chalcopyrite CuInTe2; an optimally tuned hybrid (PBE-based, with a spin-orbit correction); calculated optimally tuned hybrid-functional separation between the lowest direct gap and the fundamental gap: 0.00 eV
beryllium vanadium nitride Be2VN3 [No. 36]; an optimally tuned hybrid (PBE-based); calculated optimally tuned hybrid-functional separation between the lowest direct gap and the fundamental gap: 0.12 eV; short-range HFX fraction αSR (tuned): 16.9 %; ⟨r²⟩ − ⟨r⟩² of the Wannier function used for tuning: 1.59 Å²
calcium titanium oxide CaTi2O5 [No. 63]; an optimally tuned hybrid (PBE-based); calculated optimally tuned hybrid-functional separation between the lowest direct gap and the fundamental gap: 0.08 eV; short-range HFX fraction αSR (tuned): 22.5 %; ⟨r²⟩ − ⟨r⟩² of the Wannier function used for tuning: 1.13 Å²